Simulation summary

Q: What does PET-OMAD-S+D3(BJ) (machine-learned potential) give for Mo4S3Se4Te [Pm, no. 6]?
A: The volume is 18 Å³/atom.

Task: estimate the GGA-PBEsol result for Ti3AlC2 [P63/mmc].
Answer: volume 12 Å³/atom

Q: What does GGA-PBEsol give for Ge3Ta5 [I4/mcm, no. 140]?
A: The volume is 16 Å³/atom.

Q: What does GGA-PBEsol give for In2PSb [P3m1] (-2.4% biaxial strain in the (10-10) plane)?
A: The volume is 29 Å³/atom.